AlCNb3 in Pm-3m, #221; DFT (r2SCAN); density: 6.68 g cm⁻³; decomposition energy ΔE_d (compound minus competing phases): 298 meV/atom; crystal binding energy relative to isolated atoms: 6.33 eV atom⁻¹; D(E_F): 1.15 per eV per atom
AlInPd2 in P4/mmm, #123; DFT (r2SCAN); formation energy per atom: -0.73 eV atom⁻¹
Ti4GaAlN2 in P-6m2; DFT (r2SCAN); density: 5.06 g cm⁻³; decomposition energy ΔE_d (compound minus competing phases): 0 meV/atom; crystal binding energy relative to isolated atoms: 5.64 eV atom⁻¹; D(E_F): 0.44 per eV per atom
AgCd2GaS4 in I-42m, #121; an optimally tuned hybrid (PBE-based); tuned short-range Hartree–Fock exchange fraction: 28.9 %; mean-square spread of the Wannier orbital chosen for optimal tuning: 2.57 Å²
LuPt2Si2 in I4/mmm, #139; DFT (r2SCAN); density: 12.34 g cm⁻³; decomposition energy ΔE_d (compound minus competing phases): 62 meV/atom; crystal binding energy relative to isolated atoms: 6.02 eV atom⁻¹; D(E_F): 0.52 per eV per atom
La4Nd4O7S4 in Cm, #8; the study of doping limits (r2SCAN, against HSE06's band edges); n-type pinning energy below the CBM: 0.171 eV; VBM-referenced Fermi energy at the hole-doping limit: 0.03 eV
CsHgPrSe3 in Cmcm, #63; HSE06+D3 (remark: 4f levels left out); calculated E_g: 2.29 eV
B2Gd2GeO8 in Pbcn, #60; DFT (r2SCAN); shear modulus μ: 77 GPa; Young's modulus of elasticity: 197 GPa